DFT results

gaseous Zr(iPr)Cl3⁺, doublet, cation of: trichloro(isopropyl)zirconium | ωB97X-D3(BJ) | center–ligand internuclear distance R(Zr–C): 2.406 Å | shortest Zr–Cl bond length (central atom to ligand): 2.276 Å | longest Zr–Cl distance from the central atom to a ligand: 2.288 Å | θ_min(C–Zr–Cl): 104 ° | largest angle subtended at Zr by C and Cl: 116 ° | smallest ∠(Cl–Zr–Cl): 109 °
bcc W(110) / C54 TiSi2(001) junction, layers listed bottom to top, 11:4 surface-cell match, strain up to 1.7%, close-packed rows of each crystal rotated 12° from those of the previous one, a < b < c setting | r²SCAN (remark: this method missed its lab check; an idealized interface) | adhesion work of TiSi2 atop W: 4.32 J/m^2
Hf(OH)3-NHHf(OH)3 + H3O⁺ acid hydrolysis reaction (aq, Hf–N cleavage, cluster model of oxidized Hf nitride surface), explicit solvation by 3 extra waters, 1 molar etchant, hydrolytic mechanism | ωB97M-V/SMD//B3LYP-D4 (remark: this method missed its lab check; includes the metal's uptake of water; the metal may hold too few waters; forms with a further bridge, which can be much lower, were left out) | ΔE_elec of the reactant complex vs. separated reactants: -270.2 kJ/mol | electronic energy ΔE of the product complex referenced to the free reactants: -323.3 kJ/mol
atomic fluorine adsorbed on the clean (110) facet of Mo, coverage of 0.89 nm⁻² | RPBE (remark: the same calculation in r2SCAN+rVV10 missed its lab check) | adsorption energy E_ads (negative = exothermic): -4.66 eV | adsorption energy using one-half the total energy of free F2 as the zero: -3.67 eV